DFT results

PBEsol run on CsCuSe in Cmcm (remark: doubtful) finished: hole mass (harmonic mean over directions) = 1.260 m_e
DD-r²SCANH run on Mg2TaN3 in C2/c finished: calculated smallest direct gap = 3.917 eV
rVV10 run on ordered W0.5Mo0.5Te0.5SSe0.5 in Pm (remark: doubtful: it relaxed to a cell whose proportions differ from the given one's by over 8%) finished: electron effective mass = 0.65 m_e
r²SCAN+rVV10 run on MoS2 in R-3m, fixed HfS2 cell finished: lowest optical phonon at the zone centre (negative if imaginary) = 193.0 cm⁻¹
PBEsol run on ordered Rb0.5K0.5SbF4 in C2 finished: calculated smallest direct gap = 4.360 eV
LDA run on ordered BeCl1.5I0.5 in Cm finished: calculated smallest direct gap = 5.027 eV
r²SCAN+rVV10 run on Cd3BeSe4 in R3m finished: formation energy = -0.69 eV/atom
r2SCAN run on HfCo5 in Cmmm finished: density of states within about 0.2 eV of the Fermi level = 0.630 states/eV per atom, spin polarisation near the Fermi level = -56.77 %, largest spin moment on one atom = 1.775 μB
optPBE-vdW run on w-BN, under +1.12% shear between [1-100] and [11-20] finished: energy relative to the unstrained cell = 0.936 meV/atom, shear stress = 4.417 GPa
PBEsol run on Ga3PAsSb in C222 (remark: doubtful: the gap is so narrow that the bands may be inverted) finished: electron effective mass = 0.03 m_e
PBEsol run on V3In in Pm-3n finished: volume = 14.7 Å³/atom
PBEsol run on CaPd3ZnAl in P2/m (remark: without LO-TO splitting) finished: highest zone-center phonon = 333 cm-1